{"compound": "Na3Gd(CO3)3", "space_group": "Ama2", "method": "DFT (r2SCAN)", "Na a-axis RMS displacement at 298 K [angstrom]": 0.135, "rms displacement of Na along the b axis at 298 K [angstrom]": 0.100, "rms thermal displacement of Na atoms parallel to c at 298 K [angstrom]": 0.128, "Gd a-axis RMS displacement at 298 K [angstrom]": 0.076, "rms displacement of Gd along the b axis at 298 K [angstrom]": 0.071, "rms thermal displacement of Gd atoms parallel to c at 298 K [angstrom]": 0.078}
{"compound": "CuGaSe2", "space_group": "P3m1, #156", "method": "DFT (r2SCAN)", "rms thermal displacement of Cu atoms parallel to c at 298 K [angstrom]": 0.139, "u_rms of Cu perpendicular to c at 298 K [angstrom]": 0.135, "rms thermal displacement of Ga atoms parallel to c at 298 K [angstrom]": 0.100, "u_rms of Ga perpendicular to c at 298 K [angstrom]": 0.107, "rms thermal displacement of Se atoms parallel to c at 298 K [angstrom]": 0.097, "u_rms of Se perpendicular to c at 298 K [angstrom]": 0.108}
{"compound": "HgCd2Se2S", "space_group": "Cmc21, #36", "method": "r2SCAN+rVV10", "Se a-axis RMS displacement at 298 K [angstrom]": 0.140, "rms displacement of Se along the b axis at 298 K [angstrom]": 0.135, "rms thermal displacement of Se atoms parallel to c at 298 K [angstrom]": 0.135, "S a-axis RMS displacement at 298 K [angstrom]": 0.128, "rms displacement of S along the b axis at 298 K [angstrom]": 0.136, "rms thermal displacement of S atoms parallel to c at 298 K [angstrom]": 0.141}
{"compound": "ZnMn2GaO6", "space_group": "P1, #1", "method": "r2SCAN+U", "Zn a-axis RMS displacement at 298 K [angstrom]": 0.071, "rms displacement of Zn along the b axis at 298 K [angstrom]": 0.068, "rms thermal displacement of Zn atoms parallel to c at 298 K [angstrom]": 0.080, "Mn a-axis RMS displacement at 298 K [angstrom]": 0.056, "rms displacement of Mn along the b axis at 298 K [angstrom]": 0.056, "rms thermal displacement of Mn atoms parallel to c at 298 K [angstrom]": 0.056}